Calculated properties

When a defect pair of a substitutional Sc impurity at the Hf site and a substitutional La impurity at the Hf site in hafnium zirconium oxide (HfZrO4) [Pc, #7] (polar orthorhombic phase, Hf and Zr in alternate (001) planes, charge -1, spin 1/2, about C1 symmetry, nucleus: Sc with 7 O at 2.06 to 2.31 Å, part of the defect, 2.1 Å from the atom with the most spin) is calculated with PBEsol on HSE06 geometries (remark: this charge is never the stable one), the net spin within the atom's Voronoi cell is -0.007 electrons.

When a defect pair of an Al vacancy defect and a substitutional Ga impurity at the Al site in wurtzite AlN (charge 0, spin 3/2, about Cs symmetry) is calculated with DFT-HSE06, the total spin-up minus spin-down population of the Al atoms is 0.01 electrons, the total spin-up minus spin-down population of the Ga atoms is 0.00 electrons and the total spin-up minus spin-down population of the N atoms is 3.00 electrons.

When an S atom (bonded to O and 2 Cl) of intact adsorbed SOCl2 on O(2×2)/Ru(0001) surface with hcp-site O at 1/4 ML coverage (coverage 0.99 per nm²) is calculated with RPBE ΔSCF on r2SCAN+rVV10 geometries (remark: at best metastable, as a reacted form is lower), the S 2p3/2 core-level binding energy (CLBE, Fermi-level reference, aligned to one measured peak) is 165.53 eV.

When the gas-phase ligand exchange SiH3N(CH3)2 + Si(CH3)3(N(CH3)2) → SiH2(N(CH3)2)2 + SiH(CH3)3 is calculated with ωB97X-D3(BJ), the singlet TS entropy relative to isolated reactants (T = 298 K, p = 1 bar) is -223.6 J/(mol K) and the vibrational zero-point component of Δ‡H on the singlet PES referenced to the separated reactants is 11.6 kJ mol⁻¹.

When an intermediate of the gas-phase protolysis Ta(OH)3Br2 + H2O → Ta(OH)4Br + HBr (singlet, whose only reacting bonds are the old H-O and the new Ta-O) is calculated with PW6B95-D3(BJ)//ωB97X-D3(BJ) (remark: not checked against measurements), the ΔH(298 K) relative to separated reactants is -10.1 kJ mol⁻¹.

When a N monomer on W(211) is calculated with transition-state theory on PBEsol (remark: the same calculation in r2SCAN+rVV10 missed its lab check on barriers), the Γ_hop per path in the second easiest direction at 25 °C is 2.4e-07 s⁻¹, the Γ_hop per path in the second easiest direction at 100 °C is 0.0021 s⁻¹, the Γ_hop per path in the second easiest direction at 250 °C is 63 s⁻¹ and the Γ_hop per path in the second easiest direction at 400 °C is 20000 s⁻¹.

When an O atom (bonded to 2 In, 1 Ga and 1 Zn; 2.66 Å from the defect) at an O vacancy (charge +2; the missing O was bonded to 1 In and 2 Zn; nearest metals Zn at 2.0 Å, In at 2.0 Å, Zn at 2.1 Å, Ga at 3.5 Å and In at 3.7 Å) in a-In–Ga–Zn–O with cation ratio In:Ga:Zn = 1:2:1 is calculated with DFT-r2SCAN (remark: such values missed their lab check; a learned potential made the glass; includes a lasting rearrangement of the glass), the ¹⁷O quadrupole coupling C_Q (eQV_zz/h) is 2.36 MHz and the EFG tensor asymmetry is 0.60.

We ran rev-vdW-DF2 on the reaction Ni(CH3C(O)CHC(CH2)O)(acac)* → Ni(acac)* + CH3C(O)CHC(CH2)O* on Si-terminated NiSi2(111) (acac: acetylacetonate) (remark: the barrier may be far too high, as the path may not begin at the reactant's lowest pose) and found that its Ni-O separation at the saddle point for the dissociating bond is 3.16 Å, its rigid-slab imaginary frequency at the first-order saddle point, given as a positive number is 42 1/cm and its q_ads(TS), net Bader charge is -2.17 e.

When a Si atom (in a molecule with no bond to the surface; bonded to O and 3 C) of intact adsorbed SiMe3(OH) on α-cristobalite SiO2(101) with 4.9 single silanols per nm² (coverage 0.61 per nm²) is calculated with PBEsol ΔSCF on r2SCAN+rVV10 geometries (remark: not checked against measurements), the core-level Si 2p3/2 binding-energy shift (relative to Si bonded to O and 3 C in gaseous SiMe3(OH)) is 0.12 eV.

We ran r2SCAN+rVV10 on zinc blende AlN with Mg on 16.7% of the cation sites and Ge on 16.7% of the cation sites (stress-free, one quasi-random Al32Mg8Ge8N48 cell) and found that its average Bader charge of Al is 2.49 e, its average Bader charge of Ge is 2.04 e, its average Bader charge of Mg is 1.69 e and its average Bader charge of N is -2.28 e.

We ran binary-encounter-Bethe (BEB) theory on G0W0 levels//ωB97X-D3(BJ) on gaseous CuO (name: copper monoxide) (remark: not checked against measurements) and found that its electron-impact total ionization cross section (TICS) at 10 eV is 0.0374 Å², its electron-impact total ionization cross section (TICS) at 12 eV is 0.310 Å², its electron-impact total ionization cross section (TICS) at 15 eV is 0.986 Å², its electron-impact total ionization cross section (TICS) at 20 eV is 1.99 Å², its electron-impact total ionization cross section (TICS) at 30 eV is 3.36 Å² and its electron-impact total ionization cross section (TICS) at 50 eV is 4.79 Å².

We ran DFT-PBEsol on Mg at the Σ19 (331)[1-10] symmetric tilt grain boundary in fcc Cu (one solute atom per 1.11 nm²) (remark: the same calculation in r2SCAN missed its lab check) and found that its segregation energy at the preferred site with respect to the substitutional position in bulk Cu (negative = exothermic) is -0.37 eV.

We ran r2SCAN+rVV10 on interstitial H near the interface of amorphous Al2O3 on SnO(001) (0.2 Å into the SnO from interface 1, bonded to 1 O at charge +1, bonded to 1 Sn at charge -1, Fermi level at the VBM of SnO, against H2 molecules) (remark: one site in one model; not checked against measurements) and found that its ΔEf, charge state +1 is 0.12 eV, its ΔEf, charge state 0 is 1.51 eV and its ΔEf, charge state -1 is 0.97 eV.

When Pt on Al's site in InAlP2 [P-4m2] (in the growth that favours it most, with chemical potentials relative to the elements of -1.34 eV for Pt and -0.98 eV for Al) is calculated with r2SCAN with HSE06 band edges (remark: not checked against measurements), the formation energy (EF = Eg/2) is 2.40 eV.

When the reaction As-As + HF → As-F + H-As of one molecule with one As-As bond in a-As2Se3 (at one 2.57 Å bond picked for a low product, with the attacked As bonded to 2 Se and 1 As, and the leaving As to 2 Se and 1 As at angles of 97° and 98° to the bond) is calculated with r2SCAN+rVV10 (remark: barely checked against measurements; a learned potential made the glass; other bonds change too; probably about 0.2 eV too low, to judge by coupled cluster on molecules; a higher saddle may lie on the way), the transition-state energy relative to the gas-phase molecule and pristine glass is 1.46 eV and the barrier to reaction from the molecule's energetically most favourable state beside the bond is 1.79 eV.

We ran ωB97M-V//ωB97X-D3(BJ) on the protonolysis reaction TiI4(g) + HBr(g) → TiBrI3(g) + HI(g) and found that its Eckart tunnelling correction κ for the highest-energy TS at 100 °C is 1.2, its Eckart tunnelling correction κ for the highest-energy TS at 200 °C is 1.1, its Eckart tunnelling correction κ for the highest-energy TS at 300 °C is 1.1 and its Eckart tunnelling correction κ for the highest-energy TS at 400 °C is 1.1.

We ran DFT-HSE06 on a defect pair of interstitial F and a substitutional Zn impurity at the In site in bixbyite In2O3 [Ia-3, #206] (charge -1, spin 1/2, on the In site with 6 O at a mean 2.18 Å, about C1 symmetry, nucleus: O with 1 Zn at 2.01 Å and 2 In at 2.20 to 2.27 Å, with the most spin) and found that its oxygen-17 hyperfine interaction tensor eigenvalue closest to zero is 77.1 MHz, its intermediate-magnitude principal value of the ¹⁷O hyperfine tensor is 78.3 MHz, its ¹⁷O HFC principal value Aii (greatest in magnitude) is -313 MHz and its core contribution to the ¹⁷O Fermi contact term is 113 MHz.

When Sc/Mo co-doped tetragonal ZrO2 (P42/nmc) with 12.5% Sc and 6.25% Mo on the cation sites (stress-free, one quasi-random Zr26Sc4Mo2O64 cell) is calculated with DFT-HSE06 (remark: the same calculation in r2SCAN+rVV10 missed its lab check), the ⟨ε^S⟩, static relative permittivity is 38.6, the lowest principal static dielectric constant at constant strain is 22.6, the intermediate principal static dielectric constant (strain-clamped) is 43.1 and the highest principal static k value at fixed strain is 50.0.

When a defect pair of a substitutional Ge impurity at the Al site and a substitutional C impurity at the O site in α-Al2O3 [R-3c, #167] (charge 0, spin 1/2, about C1 symmetry, nucleus: O with 3 Al at 1.87 to 1.99 Å and 1 Ge at 2.03 Å, 2.76 Å from the atom with the most spin) is calculated with DFT-HSE06, the Fermi contact hyperfine coupling a_iso of ¹⁷O is -7.15 MHz, the anisotropic part b of the ¹⁷O hyperfine interaction (A∥ = a_iso + 2b) is -3.49 MHz, the ¹⁷O NQCC is 2.96 MHz, the asymmetry parameter of the electric-field-gradient (EFG) tensor is 0.37, the net spin within the atom's Voronoi cell is 0.020 electrons and the s contribution to the site's PAW-sphere spin magnetisation is 0.001 electrons.

We ran r2SCAN ΔSCF on r2SCAN+rVV10 geometries on a Zr atom (in C9H17N2Zr; bonded to 2 N and 5 C, and to 2 Si and Ti of the surface) of reacted ZrCp(NMe2)3 (split into C9H17N2Zr (on Si and Ti) and C2H6N (on Ti)) on clean C54-TiSi2(001) (coverage 0.64 per nm²) (remark: its lab check passed, but had no case like this; the thin slab distorts; the surface is metastable, as it has a lower form; its calibration, in a metal, may not carry over; other products may be lower; less sure for a transition metal in a compound) and found that its Zr 3d5/2 core-level binding energy (CLBE, Fermi-level reference, aligned to one measured peak) is 180.09 eV.

We ran DFT-r2SCAN on Ru on Ti's site in tetragonal SrTiO3 [I4/mcm] (net spin 1 μB at charge -1 and 0 μB at charge -2) (remark: the carrier changes its orbital on the way; depends on the cell's size; may include a distortion of the host itself; from an extrapolated curve; such barriers missed their lab check, and real ones can be far lower) and found that its ΔEb for hole capture, q = -2 (classical, from potential energy curves along the configuration coordinate) is 1.03 eV.

We ran DFT-HSE06 on interstitial H near the interface of Al2O3 on Si(001) (3.7 Å into the Si from interface 1, the upper (001) face of Si against Al2O3, bonded to 2 Si at charge +1, bonded to 1 Si at charge -1, Fermi level at the VBM of Si, against H2 molecules) (remark: one site in one model; not checked against measurements) and found that its ΔEf, charge state 0 is 1.47 eV and its ΔEf, charge state -1 is 2.28 eV.

When SnO2 (P42/mnm) with S on 1.04% of the O sites (5.7×10²⁰ cm⁻³) (periodic array of neutral dopants, at the undoped r2SCAN lattice, site symmetry m, no spin-orbit coupling) is calculated with TASK on r2SCAN geometries (remark: not checked against measurements; another form is close in energy, and other methods may prefer it), the folding-corrected conduction band slope dE/dk relative to the undoped band's, at the energy one electron per dopant would fill up to is 0.99, the Bloch character of the unfolded conduction band at the filling level for one electron per dopant atom is 99 %, the projection of the conduction band onto S atoms at the Fermi energy for one electron per dopant atom is 0.7 % and the site-projected conduction-band weight (replaced atom, before doping, at the level reached with one electron per dopant) is 0.5 %.

We ran harmonic transition-state theory on r2SCAN+rVV10//rev-vdW-DF2 on the dissociation of Al(CH3CH(CH2)CH3)Cl* into Al(CH3CH(CH2)CH3)* and Cl* on Al/Ru-terminated RuAl(110) (remark: the same calculation in rev-vdW-DF2 missed its lab check on barriers; the slab's lower magnetic state isn't used) and found that its lg(k_fwd/s⁻¹) at 200 °C is 9.7, its lg(k_fwd/s⁻¹) at 300 °C is 10.3, its lg(k_fwd/s⁻¹) at 400 °C is 10.7 and its log10 of the reverse rate constant in s⁻¹ at 300 °C, per site at unit coverages is 11.0.

We ran dielectric-dependent r2SCAN hybrid on r2SCAN geometries on the Ga vacancy at the Ga core of the 60° perfect dislocation in gallium arsenide (GaAs) [F-43m, #216] (Burgers vector 1/2⟨110⟩, line along ⟨110⟩, glide plane (111), core structure: glide set, with a 5/7 ring and a single period, one defect per 16.0 Å of line) (remark: the same calculation in r2SCAN missed its lab check in Si; includes the potential of a charged line, which depends on the cell) and found that its defect–dislocation interaction energy at EF = Eg/2 above the VBM, attraction counted as positive, charge -1 at the core and -2 in bulk is 2.41 eV.

We ran r2SCAN on HSE06 geometries on a defect pair of a substitutional Mn impurity at the Ga site and a substitutional B impurity at the Ga site in hexagonal GaN (charge +1, spin 3/2, about C1 symmetry, nucleus: Ga with 4 N at 1.93 to 2.01 Å, 3.24 Å from the atom with the most spin) (remark: the isotropic part lacks core polarization; in a test radical the isotropic part was over 25% off the all-electron value) and found that its isotropic hf interaction constant a of ⁶⁹Ga is 24.7 MHz and its dipolar hyperfine coupling T(⁶⁹Ga) (A∥ = A_iso + 2T) is 1.81 MHz.

When the band of the rock of CH3 bonded to Si (mixed with the antisymmetric Si-C stretch of CH3 bonded to Si; the lower in wavenumber of 2 such; 2 modes per cell) at the reacting site after the step SiMe3(NMe2) → SiMe3* + NMe2* on bare hexagonal La2O3(0001) (1.2 nm² cell) is calculated with r2SCAN+rVV10 (remark: the product may have lower forms), the weight of the assigned motion in the band is 56 %.

We ran DFT-HSE06 on migration of the In interstitial in rhombohedral perovskite LaAlO3 (path: the lowest for long-range travel within one plane, charge +1) (remark: rough, as the host's stress is far from linear; depends on the cell's size; a rival form or path lies close; not checked against measurements) and found that its ΔVm (> 0 if the migration barrier rises under compression) is 6.0 Å^3, its strain derivative of the migration barrier for biaxial strain in the (001) plane (tensile positive) is -273 meV/%, its lower limit over orientations of the slope of hopping barrier versus tensile strain, uniaxial loading along [100] is -328 meV/% and its max. dE_m/dε over orientations (uniaxial stress ∥ [100], tensile ε > 0) is 83 meV/%.

When a Si vacancy with added H near the interface of SiO2 on Si0.75Ge0.25(001) strained to Si (3.5 Å into the Si0.75Ge0.25 from interface 1) is calculated with HISS (remark: one site in one model; one charge is only metastable; the defect moves or rebonds away from this site; the same calculation in HSE06 missed its lab check), the Et − Ev (+1/0), Si0.75Ge0.25 is -0.30 eV.

When thermal ALD of TiN on N/Ti-terminated TiN(100) using TiF4 and then (CH3)3CNH2 (doses: 10 Pa for 2 s then 100 Pa for 10 s, with 5 s purges) is calculated with a mean-field microkinetic model on RPBE//rev-vdW-DF2 (worse than guessing on published processes) (remark: this model missed its lab check; the model lacks some of a nitride's states, so a lack of growth may be false; no growth of TiN; that may be false, as this functional puts deposition too far uphill), the net growth per cycle (GPC) of N at 100 °C is 0.00 atoms/nm², the net growth per cycle (GPC) of Ti at 100 °C is 0.00 atoms/nm², the net growth per cycle (GPC) of N at 200 °C is 0.00 atoms/nm², the net growth per cycle (GPC) of Ti at 200 °C is 0.00 atoms/nm², the net growth per cycle (GPC) of N at 300 °C is 0.00 atoms/nm² and the net growth per cycle (GPC) of Ti at 300 °C is 0.00 atoms/nm².

When an added Li atom in a-Ta40W35Si25 (relaxed from the largest voids, mean over sites) is calculated with DFT-r2SCAN (remark: a learned potential made the glass), the Bader partial charge of lithium at the transition state of the lowest-activation-energy hop is 0.79 e, the Bader volume of Li at the transition state of the easiest hop is 2.7 Å^3, the magnetic moment of Li at the easiest hop's saddle is 0 μB and the nearest-neighbor distance of Li at the saddle point of the lowest-barrier hop is 2.25 Å.

We ran rev-vdW-DF2 on *Mo(OH)Cl4 → *MoOCl4 + *H on Mo5Si3(110) (Si-terminated) (remark: this method puts whole depositions too far uphill) and found that its reaction energy for separately adsorbed reactants and products is -0.16 eV.